[TM] niobium, biaxial ε∥ = +1.6%, (110) plane: reflectance at 589 nm = 55.08 %, refractive index at 589 nm = 3.178, extinction coefficient at 589 nm = 3.293, refractive index at 193 nm = 0.726, extinction coefficient at 193 nm = 2.778 [measured: unstrained Nb (Im-3m): refractive index 2.36 (at 751 nm)]
[AM05] CuAu-type NbIr: reflectance at 589 nm = 57.90 %, refractive index at 589 nm = 4.680, extinction coefficient at 589 nm = 3.493, refractive index at 193 nm = 1.249, extinction coefficient at 193 nm = 2.818
[r2SCAN] InGa₃AsSb₃ (P3m1, no. 156), constrained to the InGa₃PSb₃ lattice: reflectance at 589 nm = 39.03 %, refractive index at 589 nm = 4.230, extinction coefficient at 589 nm = 0.631, refractive index at 193 nm = 0.998, extinction coefficient at 193 nm = 2.392
[r2SCAN] La₂CoNiCu₂Si₄ (P4mm, no. 99), +3% biaxial strain parallel to (110), zero out-of-plane strain: reflectance at 589 nm = 45.44 %, refractive index at 589 nm = 2.426, extinction coefficient at 589 nm = 2.459, refractive index at 193 nm = 1.697, extinction coefficient at 193 nm = 2.206
[PBEsol] Cd₃SbBr₃ (Pm3̄m, no. 221), -3.6% biaxial strain parallel to (111), zero out-of-plane strain: reflectance at 589 nm = 29.33 %, refractive index at 589 nm = 2.924, extinction coefficient at 589 nm = 1.074, refractive index at 193 nm = 1.416, extinction coefficient at 193 nm = 1.349
[rev-vdW-DF2] MgAl2GeO6 (P-3m1): reflectance at 589 nm = 9.216 %, refractive index at 589 nm = 1.869, extinction coefficient at 589 nm = 0.058, refractive index at 193 nm = 2.067, extinction coefficient at 193 nm = 0.286
[TPSS] ruthenium dioxide (P4₂/mnm, no. 136): reflectance at 589 nm = 47.62 %, refractive index at 589 nm = 0.594, extinction coefficient at 589 nm = 1.412, refractive index at 193 nm = 2.240, extinction coefficient at 193 nm = 1.248
[r2SCAN] RuNiPt₅Al (Pmm2, no. 25): reflectance at 589 nm = 65.76 %, refractive index at 589 nm = 2.815, extinction coefficient at 589 nm = 4.282, refractive index at 193 nm = 1.526, extinction coefficient at 193 nm = 1.552